DFT results

CuAu-I ordered InGaAs2 (space group P-4m2) was studied in HSEsol, where its magnetic moment per atom equals 0.00 μ_B/atom.